First-principles data

gaseous RhCp(CO)(NMe3), name: carbonyl(cyclopentadienyl)(trimethylamine)rhodium by ωB97M-V//ωB97X-D3(BJ) -> Rh 4d share of the orbital emptied by vertical ionization 50 %, C 2p share of the orbital emptied by vertical ionization 42 %, O 2p share of the orbital emptied by vertical ionization 4 %, root-mean-square radius of the orbital emptied by vertical ionization 1.9 Å